With GGA-PBEsol, we obtain for N_i at the pure screw dislocation, b = (1/2)⟨111⟩, in Mo (molybdenum) (Im-3m) (b = 1/2⟨111⟩, line direction ⟨111⟩, defect spacing of 8.1 Å along the line) a shortest bond length of N at the dislocation core of 2.08 Å, a Loewdin partial charge of the nitrogen atom at the dislocation core of -0.66 e, a lowest-energy site to core center distance of 1.4 Å and an excess Voronoi volume of the lowest-energy site, evaluated in the undecorated dislocation core of 2.8 %.
With GGA-PBEsol, we obtain for interstitial N at the 1/2⟨111⟩ 71° mixed dislocation in W (Im-3m) (Burgers vector 1/2⟨111⟩, line along ⟨111⟩, glide plane (110), one defect per 8.2 Å of line) a N nearest-neighbour distance in bulk of 1.92 Å and a Lowdin charge of N, bulk of -0.62 e.
Calculations on N interstitial at a basal ⟨a⟩ edge dislocation in Co (cobalt metal) (P6<sub>3</sub>/mmc) (slip vector 1/3⟨11-20⟩, slip plane (0001), line sense along ⟨1-100⟩, linear defect density 1 per 8.7 Å) with RPBE yield a shortest bond length of N at the dislocation core of 1.86 Å, a Loewdin partial charge of the nitrogen atom at the dislocation core of -0.94 e, a Hirshfeld moment on the N atom at the dislocation core of 0.01 μ_B, a lowest-energy site to core center distance of 3.7 Å and an excess Voronoi volume of the lowest-energy site, evaluated in the undecorated dislocation core of 5.1 %.